LaB₆ (space group Pm-3m); GGA-PBEsol; average DOS within approximately ±0.2 eV of the Fermi level: 0.127 states/eV per atom
Au3In (space group Pmmn), (100) surface, 4.7 Å film; GGA-PBE; average DOS within approximately ±0.2 eV of the Fermi level: 0.370 states/eV per atom